Simulation summary

According to SevenNet-0 (machine-learned potential), ScGaN2 (space group C2/m) has a formation enthalpy of -1.0 eV per atom. At the RPBE level, ordered CsVI$_{1.5}$Br$_{1.5}$ (space group P-6m2) (1 + 1 superlattice) (remark: doubtful: it includes the strain energy of another functional's geometry) shows a formation enthalpy of -1.3 eV per atom.